DFT results

Within HSE06, amorphous As24Si20Se56 (remark: a learned potential made the glass) is found to have a calculated gap without tail states of 2.50 eV.
non-crystalline Ge10Sb30Te24Se36 was studied in r2SCAN with HSE06's shift (remark: a learned potential made the glass), where its refractive index at 1550 nm equals 3.777.
a-W54Ir36Pt10 was studied in r2SCAN (remark: a learned potential made the glass), where its density equals 19.81 g/cm³, its mean coordination equals 12.0, its mean bond length equals 2.797 Å and its formation energy equals 0.0703 eV/atom.
Within r2SCAN+rVV10, amorphous Zr50Ti30Te20 oxide (remark: a learned potential made the glass) is found to have a density of 5.002 g/cm³, a Young's modulus of 102 GPa, a mean coordination of the cations of 5.75, a mean bond length of 2.052 Å and a formation energy of -3.04 eV/atom.
Within r2SCAN with HSE06's shift, non-crystalline 58.2SiO2·24.1B2O3·17.7Li2O (remark: a learned potential made the glass) is found to have a calculated Tauc gap of 7.27 eV and a refractive index at 633 nm of 1.493.
Within r2SCAN+rVV10, non-crystalline 52SnO2·28SiO2·20WO3 (remark: a learned potential made the glass) is found to have a density of 5.254 g/cm³, a Young's modulus of 73.9 GPa, a mean coordination of the cations of 5.05, a mean bond length of 1.914 Å and a formation energy of -2.13 eV/atom.
Within r2SCAN with HSE06's shift, non-crystalline 53.8B2O3·46.2SiO2 (remark: a learned potential made the glass) is found to have a calculated Tauc gap of 8.20 eV and a refractive index at 633 nm of 1.455.
amorphous Zn58Si30W12 oxide was studied in r2SCAN (remark: a learned potential made the glass), where its static dielectric constant equals 9.21.